Simulation summary

At the GGA-PBE level, AuMnSb (space group I-4m2, tetragonal) (lattice parameters set to CuMnSb values) shows a magnetic moment of 0.00 μB/atom.

At the DFT-LDA level, Ge2Sn3 (space group P4/mbm, tetragonal) (+1% uniaxial strain parallel to [110]) shows a density of states within about 0.2 eV of the Fermi level of 0.471 states/eV per atom, an energy relative to the unstrained cell of 0.381 meV/atom and a uniaxial stress, positive in tension of 0.438 GPa.